rev-vdW-DF2//r2SCAN+rVV10 gives the removal of one surface atom as SiF4(g) on F-terminated α-cristobalite SiO₂(101) surface (4.9 F/nm²) after replacement of 2.5 O atoms per nm² with 2 F each (1.63 nm² surface cell) (remark: not checked against measurements; an upper bound) an E_removal (easiest site found, any ligands from the surface) of 5.79 eV. r2SCAN meta-GGA gives a Zn atom (bonded to 4 O; 3.52 Å from the defect) at an O vacancy (charge 0; the missing O was bonded to 4 Zn; nearest metals Zn at 1.5 Å, Zn at 1.7 Å, Zn at 2.0 Å, Zn at 2.1 Å and Zn at 2.8 Å) in amorphous Ga-Zn mixed oxide with a molar Ga-to-Zn ratio of 1:5 (remark: not checked against measurements; a learned potential made the glass; with the core hole its sign may differ) an initial-state Zn 1s core-level shift (CLS) from the mean Zn binding energy in the defect-free film of -0.07 eV and an initial-state ΔBE(Zn 1s) vs. the same atom without the defect of 0.01 eV. B3LYP-D4/C-PCM gives the second transition state in the aqueous cleavage of the Zn-O bond of Zn(OH)(H2O)2-OIn(OH)2(H2O) (a cluster model of an oxide of In, Ga, Zn or Sn, such as IGZO or ITO) by oxalic acid (3 further explicit waters, etchant at 1 mol/L, a path on which the metal first binds the new group; at this point: Zn-O forms) (remark: the vibrations don't confirm a saddle) a Zn–O(leaving group) distance of 1.960 Å, a magnitude of the imaginary frequency ν‡ of 26 cm^-1, an incipient Zn–O bond length of 2.978 Å and a ∠(incoming group···central atom–leaving group) of 84 °. r2SCAN meta-GGA gives tetragonal (P42/nmc) ZrO₂ doped with 12.5 cation% Si clustered on neighboring cation sites (fully relaxed Zr₂₈Si₄O₆₄ supercell) (remark: not checked against measurements; the tetragonal cell is distorted, and is tetragonal only on average) a shortest axis of the pseudocubic unit cell of 5.053 Å, a second-longest pseudocubic lattice parameter of 5.076 Å and a longest pseudocubic axis of 5.197 Å. transition-state theory on ωB97M-V//r2SCAN+rVV10 predicts that the reaction O-[C3H9Si]* + HfCl4 → O-HfCl3* + [C3H9Si]Cl at a full inhibitor layer of (dimethylamino)trimethylsilane (bound by SiMe3(NMe2) + H* → SiC3H9* + C2H7N; 2.0 per nm²) on beta-Si₃N₄ (0001) with 6.0 OH and 6.0 NH groups per nm² (1.50 nm² supercell, gas pressure 10 Pa) (remark: not checked against measurements; the slab has a lower form; with estimated vibrations) has a decadic logarithm of the rate coefficient in s⁻¹ for reaction out of the adsorbed state at 250 °C of -3.7. r2SCAN on rescaled PBEsol geometries predicts that a free-standing (111) slab, 0.45 nm thick, of Pt (platinum) [No. 225] (number of atomic layers: 2, T: 300 K, transport axis: [12̄1]) (remark: not checked against measurements) has a ballistic Landauer conductance per width of 11.5 G₀/nm, a Sharvin conductance per unit area of 1.96 ×10¹⁵ S/m², a ballistic conductance per area normalized to the bulk value of 0.950 and a CRTA conductivity divided by the bulk value at identical τ of 0.938. rev-vdW-DF2 gives the reaction Rh(C2H4)2(acac)* + O* → Rh(CH3C(O)CHC(CH2)O)(C2H4)2* + OH* on Rh(211) (acac: acetylacetonate) (remark: this method puts whole depositions too far uphill) a surface reaction energy ΔE, each adsorbate in its own cell of -1.46 eV. HSE06 hybrid DFT predicts that O vacancy with added H near the amorphous Al₂O₃/amorphous In₃GaZn₂O₈ interface (a-Al₂O₃ side of interface 1, d = 1.3 Å) (remark: one site in one model; a nearby site is lower; a lower state of another sort isn't counted; a lower structure may be missing; the passivant doesn't stay bonded at the defect; binding against interstitial H probably comes from the glass's unlike sites, not an attraction; includes a wider rearrangement of the stack; its depth differs with its charge; not checked against measurements) has a H binding energy relative to interstitial H 5.8 Å into a-Al₂O₃, positive if bound, E_F at midgap of a-In₃GaZn₂O₈ of 1.22 eV. RPBE//r2SCAN+rVV10 gives the etch step HCl(g) → Cl (on 1 Ru) + H (on 1 O) (HCl splitting its H-Cl bond, starting over Ru and O) on Ru(0001), with a quarter layer of O in hcp hollows (2×2) (1.01 nm² surface cell) (remark: not checked against measurements) an E_ads before reaction (negative = bound) of -0.02 eV and an energy change from the separated reactants to the product of -0.38 eV. r2SCAN-D4//ωB97X-D3(BJ) gives the gas-phase ion-pair dissociation e⁻ + TeOF₂ → TeOF⁺ + F⁻ + e⁻ (remark: not checked against measurements) a thermochemical threshold at 0 K of 10.28 eV. one-shot HSE06 on r2SCAN+rVV10 orbitals and geometries gives a free-standing HfO₂ slab (parent phase: monoclinic P21/c, orientation: (110), cation layers: 8) (unpassivated) (remark: not checked against measurements) a surface energy per unit area (mean of both faces) of 1.52 J/m2 and an energy difference E − E_m (m: bulk monoclinic P21/c phase) of 447.9 meV per cation. HSE06 hybrid DFT gives an adatom of Ti on the Se face on free-standing monolayer MoSSe (Janus 2H) an equilibrium charge state at midgap of 1 e, a largest stable q (signed) of 2 e and a lowest stable charge state of 0.00 e.